## [Ni(HPO4)(H2O)5] species in an aqueous medium, octahedral, triplet, ligand bound by 1 phosphoryl O, protonated at phosphoryl O; ligand, in any protonation state: phosphate
ωB97M-V/SMD//B3LYP-D4 with no outer waters results
Wiberg bond order from Ni to the ligand's phosphoryl O: 0.21
lowest Ni–H2O bond order (Wiberg): 0.15
highest Wiberg bond index (WBI) between Ni and a coordinated water molecule: 0.17